{"compound": "lapieite (CuNiSbS3)", "system": "(010)-oriented surface, 7.4 Å film", "method": "r²SCAN", "ionisation energy [eV]": 5.35}
{"compound": "ilmenite-type ZnSnO3(11-20) surface", "space_group": "R-3, no. 148", "system": "5.3 Å film", "method": "LDA", "ionisation energy [eV]": 7.21}
{"compound": "Ba2BiSbO6(010) surface", "space_group": "C2/m, no. 12", "system": "12.0 Å film", "method": "HISS", "ionisation energy [eV]": 5.95}
{"compound": "Hg3STe2(100) surface", "space_group": "Imm2, no. 44", "system": "4.5 Å film", "method": "optPBE-vdW", "ionisation energy [eV]": 5.47}
{"compound": "BaRuIrGe2(100) surface", "space_group": "I-4m2, no. 119", "system": "8.5 Å film", "method": "HSE06", "ionisation energy [eV]": 3.86}
{"compound": "AuAsTe(001) surface", "space_group": "C2/m, no. 12", "system": "13.1 Å film", "method": "HSE06", "ionisation energy [eV]": 4.81}
{"compound": "PdSnSe4", "space_group": "C2/m, no. 12", "system": "ultrathin sheet, 1 layer", "method": "LDA", "ionisation energy [eV]": 5.78}
{"compound": "Cs2ThI6(0001) surface", "space_group": "P-3m1, no. 164", "system": "20.5 Å film", "method": "r²SCAN", "ionisation energy [eV]": 6.13}
{"compound": "CaPtP(110) surface", "space_group": "Pmc21, no. 26", "system": "7.7 Å film", "method": "r²SCAN+D3(BJ)", "ionisation energy [eV]": 3.42}
{"compound": "RbKPtTe2(100) surface", "space_group": "Imm2, no. 44", "system": "4.0 Å film", "method": "HSE06", "ionisation energy [eV]": 4.10}
{"compound": "HgZnSeTe", "space_group": "Pmn21", "system": "(010) surface, 8.7 Å film", "method": "r²SCAN", "ionisation energy [eV]": 5.21}
{"compound": "SrYAuSe3", "system": "(010)-oriented slab, about 8 Å thick (on the ordered crystal's own axes)", "method": "HSE06", "ionisation energy [eV]": 6.13}
{"compound": "Cs2Cd2OSe2", "space_group": "C2/m", "system": "(010) surface, 4.3 Å film", "method": "r²SCAN+D4", "ionisation energy [eV]": 3.04}
{"compound": "In2Al2N3P(11-20) surface", "space_group": "P3m1, no. 156", "system": "8.5 Å film", "method": "HSE06", "ionisation energy [eV]": 4.90}
{"compound": "NaLiZnSe2(010) surface", "space_group": "C2/m, no. 12", "system": "8.1 Å film", "method": "HSE06", "ionisation energy [eV]": 5.45}
{"compound": "VOF3", "system": "ultrathin sheet", "method": "HISS", "ionisation energy [eV]": 12.16}